DFT results

formula & symmetry & functional & remark & formation energy [eV/atom] \\
\hline
Mg2CdSc6Zn3 & Cmmm & hybrid DFT (HSE06) & - & -0.3 \\
orthorhombic AgPS & Pnma & DFT (r2SCAN) & - & -0.2 \\
trigonal Be3Hg2ZnS6 & P3m1 & MS0 & - & -0.7 \\
Sc2MgSe4 & R3m & SCAN+rVV10 & - & -1.6 \\
orthorhombic TaAsSe & Pbcm & hybrid DFT (HSE06) & - & -0.5 \\
rhombohedral RaIn2Br6 & R3 & LAK & doubtful: it includes the strain energy of another functional's geometry & -1.6 \\
orthorhombic Zr2RuSi2 & Immm & DFT (r2SCAN) & - & -1.0 \\
tetragonal TaPt2Ni & I4/mmm & TPSS & - & -0.6 \\